formula & space group & theory & mean first-shell distance ⟨R⟩ for the O site [angstrom] \\
\hline
C$_{2}$H$_{8}$CdI$_{2}$N$_{4}$O$_{2}$ & P2$_{1}$/c & HSE06+D3 & 1.270 \\
LaAuO$_{2}$ & P2/c & DFT (r2SCAN) & 2.301 \\